Within DFT-HSE06, an O vacancy near the interface of HfO2 on GaN(0001) (0.8 Å into the amorphous HfO2 from interface 1, the Ga face, (0001), of GaN against HfO2, at a site bonded to 1 Ga + 2 Hf) (remark: one site in one model; one charge is only metastable; includes a wider rearrangement of the stack; not converged with the cell's size; this method missed its lab check; includes rebonding) is found to have a position of the vertical -1 → 0 level above the top of the valence band of GaN of 3.03 eV, an energy gained by relaxing the defect in charge state 0 from the geometry of charge state -1 of 1.37 eV and a mass-weighted structural difference between the equilibrium geometries in charge states 0 and -1 of 27.0 amu^½ Å.